PBEsol gives Ag4Nb (space group C2/m) a ⟨dNN⟩ (Nb site, 12-fold coordination) of 2.868 Å.